Calculated properties

formula & space group & theory & remark & result \\
\hline
tetragonal Ba4O12TiZr3 & I4mm & HSE06 & - & ε_∞ 4.47; index of refraction (n) 2.11; n_max − n_min 0.008; R (below E_g) 0.128; electronic contribution to the polarizability 36.7 Å³ per formula unit \\
tetragonal FeLaO4Sr & I4mm & HSE06 & - & ε_∞ 4.58; index of refraction (n) 2.14; n_max − n_min 0.004; R (below E_g) 0.132; electronic contribution to the polarizability 12.4 Å³ per formula unit \\
monoclinic B2MnO6Sr2 & C2/m & HSE06 & - & ε_∞ 3.10; index of refraction (n) 1.76; n_max − n_min 0.080; R (below E_g) 0.076; electronic contribution to the polarizability 12.8 Å³ per formula unit \\
tetragonal AgInMg2Se4 & I-42m & r²SCAN and r²SCAN+rVV10 & - & ε_∞ 5.61; ionic part of the relative permittivity 2.49; index of refraction (n) 2.37; n_max − n_min 0.032; R (below E_g) 0.165; electronic contribution to the polarizability 31.0 Å³ per formula unit \\
monoclinic AsBiGa2O6 & C2/c & r2SCAN & has imaginary modes & ε_∞ 4.21; index of refraction (n) 2.05; n_max − n_min 0.174; R (below E_g) 0.119; electronic contribution to the polarizability 17.3 Å³ per formula unit; maximum polar-mode LO frequency ω_LO 831 cm^-1 \\
MnSbS2Cl & Pnma & r²SCAN+rVV10 and PBEsol+U & - & ε_∞ 8.21; ionic part of the relative permittivity 19.0; index of refraction (n) 2.86; n_max − n_min 0.512; R (below E_g) 0.233; electronic contribution to the polarizability 18.3 Å³ per formula unit \\
BaAgScTe3 & P21/m & r²SCAN and r²SCAN+rVV10 & - & ε_∞ 8.75; ionic part of the relative permittivity 7.85; index of refraction (n) 2.96; n_max − n_min 0.322; R (below E_g) 0.245; electronic contribution to the polarizability 32.0 Å³ per formula unit \\
trigonal AgAs2NbO8 & P-3m1 & r2SCAN & has imaginary modes & ε_∞ 4.02; index of refraction (n) 2.01; n_max − n_min 0.014; R (below E_g) 0.112; electronic contribution to the polarizability 20.0 Å³ per formula unit; maximum polar-mode LO frequency ω_LO 1015 cm^-1 \\